First-principles data

DFT (PBEsol) predicts that Mg2HgZn3Se6 (space group P3m1) has a me* of 0.07 m0.

rVV10 predicts that rhombohedral Cu2SiCl6 (space group R3, rhombohedral) has a me* of 0.47 m0.

DFT (LDA) predicts that tetragonal Cs2SnCl2I2 (space group I4/mmm, tetragonal) has a me* of 0.21 m0.

GAM predicts that rhombohedral Li4CaAs2 (space group R-3m, rhombohedral) has a me* of 0.34 m0.

vdW-DF3-opt1 predicts that SrGaAlS4 (space group P4/nbm) has a me* of 0.37 m0.

DFT (PBEsol) gives orthorhombic Al4InP3Se3 (space group Pmm2, orthorhombic) a me* of 0.37 m0.

DFT (PBEsol) predicts that tetragonal MgAl2GeN4 (space group I-4, tetragonal) has a me* of 0.27 m0.

DFT (r2SCAN) predicts that monoclinic Ca6Se5 (space group C2/m, monoclinic) (remark: doubtful) has a me* of 0.58 m0.

vdW-DF-cx predicts that tetragonal Rb2CaCl4 (space group I4/mmm, tetragonal) has a me* of 0.43 m0.

hybrid DFT (HSE06) predicts that rhombohedral Zn2Mg2SeTe3 (space group R3m, rhombohedral) has a me* of 0.15 m0.

DFT (r2SCAN) predicts that rhombohedral AgNaSn2Cl6 (space group R3, rhombohedral) has a me* of 1.11 m0.

DFT (PBEsol) predicts that monoclinic ZnCdAl4O8 (space group C2/m, monoclinic) has a me* of 0.31 m0.